Computed values

Cd3ZnSe4 (P-43m) / LDA / formation energy: -0.57 eV per atom
Ga3In4P6As (Cm) / PBEsol / formation energy: -0.26 eV per atom
γ-GaSe, 2D form, 1 layer / PBE+D4 (remark: doubtful: it includes the strain energy of another functional's geometry) / formation energy: -0.48 eV per atom
Mo3S4Se2 (Cm), sheet, 1 layer / PBE+D3(BJ) / formation energy: -0.80 eV per atom